Computed values

- O vacancy in the vicinity of the a-InGaZnO4/a-Al2O3 interface, 6.4 Å into the amorphous InGaZnO4 from interface 1, at a site bonded to 2 In + 2 Zn: HISS (remark: one site in one model; one charge is only metastable; the glass itself may hold the carrier; the defect moves or rebonds away from this site; not converged with the cell's size; a lower structure may be missing; the same calculation in HSE06 missed its lab check) +2/+1 CTL referenced to the VBM of amorphous InGaZnO4 4.22 eV